Computed values

Within GGA-PBEsol, Sc<sub>2</sub>FeAl<sub>4</sub>Si<sub>2</sub> (I4/mmm) (remark: doubtful: it relaxed to a cell whose proportions differ from the given one's by over 8%) is found to have a density of states within about 0.4 eV of the Fermi level of 0.429 states/eV per atom.
Within r2SCAN+rVV10, YHfSb (P4/nmm) is found to have a density of states within about 0.2 eV of the Fermi level of 0.754 states/eV per atom.
Within GGA-PBEsol, LiCu<sub>3</sub>Cl<sub>4</sub> (I-42m) is found to have a mean electron mass of 0.31 electron masses.
Within GGA-PBEsol, a Rh<sub>3</sub>Sn(100) slab (I4/mmm) (4.0-Å-thick slab) is found to have a density of states within about 0.2 eV of the Fermi level of 1.606 states/eV per atom.
Within r²SCAN, a neutral Zr vacancy (site 2 of 2) in Zr8ZnN4 (P-1) (26-atom cell, from the pure elements) is found to have a defect formation energy of 3.70 eV.
Sr<sub>3</sub>TiAl<sub>2</sub>O<sub>9</sub> (P-3m1) was studied in MACE-MPA-0 (machine-learned potential), where its energy of formation equals -2.95 eV per atom.
a LiTiTe<sub>2</sub>(10-10) slab (P-3m1) (10.1-Å-thick slab) was studied in BEEF-vdW, where its density of states within about 0.2 eV of the Fermi level equals 0.419 states/eV per atom, its spin polarisation near the Fermi level equals 84.24 % and its largest spin moment on one atom equals 1.152 μB.
Nb (Im-3m) was studied in HSE12s, where its density of states within about 0.4 eV of the Fermi level equals 1.242 states/eV per atom.
Within BEEF-vdW, a neutral B antisite on the Ga site (B<sub>Ga</sub>) (site 1 of 3) in GaBAs<sub>2</sub> (P3m1) (48-atom host supercell, chemical potentials taken from the elemental phases) is found to have a defect formation energy of 0.59 eV.
Within GGA-PBEsol, a Pd<sub>5</sub>Sn(110) slab (Cmme) (6.8-Å-thick slab) is found to have a work function of 5.09 eV.
Within r²SCAN, a ZrTiGe(10-10) slab (P-62m) (6.1-Å-thick slab) is found to have a surface energy of 2.33 J/m².
Within optB88-vdW, Ba<sub>2</sub>LaTaO<sub>6</sub> (R-3) is found to have a calculated widest gap near the Fermi level of 3.679 eV and a calculated gap between filled and empty levels of 3.679 eV.
CaLaPt<sub>4</sub> (F-43m) was studied in r²SCAN, where its lattice constant a equals 7.742 Å.
Within HSE, Hf at the Nb position (Hf<sub>Nb</sub>) in NbCu<sub>2</sub> (P6/mmm) (1 of 12 replaced) (remark: doubtful) is found to have a density of states within about 0.4 eV of the Fermi level of 0.234 states/eV per atom.
Within DD-r2SCANH, a neutral Ca interstitial (Ca<sub>i</sub>) in Ca<sub>8</sub>N<sub>4</sub>Se (I-4m2) (26-atom simulation cell) is found to have a calculated widest gap near the Fermi level of 0.386 eV.
Y2RuFe3 (P63/mmc) was studied in PET-OMat-S (machine-learned potential), where its lowest optical phonon at the zone centre (negative if imaginary) equals 78.06 cm⁻¹.
a CoPt<sub>2</sub>Cu<sub>2</sub>(10-11) slab (R-3m) (6.9-Å-thick slab) was studied in GGA-PBEsol, where its work function equals 5.15 eV.
A neutral Ag vacancy (V<sub>Ag</sub>) in SrPdAg<sub>4</sub> (F-43m) (24-atom host supercell, chemical potentials taken from the elemental phases) was studied in SCAN+rVV10 (remark: doubtful: it includes the strain energy of another functional's geometry), where its defect formation energy equals 0.78 eV.
a LaCu<sub>2</sub>SnSb(110) slab (P4/nmm) (4.4-Å-thick slab) was studied in BEEF-vdW (remark: doubtful), where its density of states within about 0.2 eV of the Fermi level equals 0.534 states/eV per atom.
V3WO8 (Immm) was studied in r2SCAN-L, where its net moment equals 0.42 μB per atom.
Hf at the Ta position (Hf<sub>Ta</sub>) (site 1 of 3) in ordered Ta<sub>0.75</sub>Nb<sub>1.25</sub>C (P3m1) (1 of 12 replaced) was studied in HSE, where its density of states within about 0.4 eV of the Fermi level equals 0.234 states/eV per atom.
Within PET-MAD-S 1.6 (machine-learned potential), a BeCdZnTe<sub>3</sub>(11-20) slab (P3m1) (4.3-Å-thick slab) is found to have a surface energy of 0.23 J/m².
Within HSE, a Hf<sub>2</sub>CuGa(110) slab (Fm-3m) (4.6-Å-thick slab) is found to have a calculated band gap of 0.00 eV.
The (001) surface of Sc2Zr2N3 (C2/m) (5.4 Å film) was studied in SevenNet-0 (machine-learned potential), where its surface energy equals 1.28 J/m².
Within HSE, As at the Mg position (As<sub>Mg</sub>) in magnesium aluminate (MgAl<sub>2</sub>O<sub>4</sub>) (Cmcm) (1 of 6 replaced) is found to have a calculated widest gap near the Fermi level of 2.857 eV, a calculated gap between filled and empty levels of 2.130 eV, a net spin moment of the cell of 1 μB and a largest spin moment on one atom of 0.273 μB.
Within HSE, a K<sub>2</sub>HgGeSe<sub>4</sub>(100) slab (I-42m) (11.9-Å-thick slab) is found to have an ionization potential of 6.02 eV.
Sn at the In position (Sn<sub>In</sub>) (site 2 of 3) in ordered In<sub>0.75</sub>Ga<sub>0.25</sub>Se (R3m) (1 of 12 replaced) was studied in HSE06+D3(BJ), where its calculated gap between filled and empty levels equals 0.000 eV.
Within r²SCAN, a Mg<sub>2</sub>GeSi<sub>2</sub>O<sub>8</sub>(001) slab (C2/m) (7.6-Å-thick slab) is found to have an ionization potential of 7.11 eV.
Ga at the Mo position (Ga<sub>Mo</sub>) (6-fold site) in Mo<sub>3</sub>B<sub>2</sub> (P4/mbm) (1 of 18 replaced) was studied in r2SCAN+SOC, where its density of states within about 0.4 eV of the Fermi level equals 0.466 states/eV per atom.
Within GGA-PBEsol, an ordered Mg<sub>0.5</sub>Cd<sub>0.5</sub>Se<sub>0.5</sub>Te<sub>0.5</sub>(010) slab (Cc) (13.2-Å-thick slab) is found to have a calculated smallest direct gap of 1.811 eV.
Within r²SCAN, a CaAgCuSi<sub>2</sub>(100) slab (I-4m2) (4.1-Å-thick slab) is found to have a surface energy of 1.11 J/m².
The (010) surface of HfPdSi2 (Pmc21) (13.9 Å film) was studied in r²SCAN, where its density of states within about 0.2 eV of the Fermi level equals 0.557 states/eV per atom.